Within ωB97X-D3(BJ), the abstraction IrH(CO)<sub>4</sub>(g) + CH<sub>3</sub>(g) → Ir(CO)<sub>4</sub>(g) + CH<sub>4</sub>(g) is found to have an Ir–H bond distance (reacting bond, first reactant) of 1.62 angstrom, a MBO(Ir–H) for the reacting bond in the first reactant of 0.76 and a Hirshfeld charge q_Ir in reactant 1 of -0.02 e.